r²SCAN+rVV10 gives an isolated slab with 3 metal-atom layers built from bulk ferroelectric Pca21 ZrO2 in the (111) orientation (polar axis along c, 4 H2O adsorbed on each surface and 1 H⁺ transferred from the positive to the negative surface per 46 Å² cell) (remark: not checked against measurements) a ratio of mid-film to bulk polar displacement along the bulk polar direction of 113 % and a modulus of the in-plane polar displacement u_IP (cations relative to anions, slab centre) of 0.264 Å.